Computed values

* LiLa₃Se₄ (I4/mmm): LAK volume 28.7 Å³ per atom
* Sn₂TeS (Pmn2₁): r2SCAN volume 29.8 Å³ per atom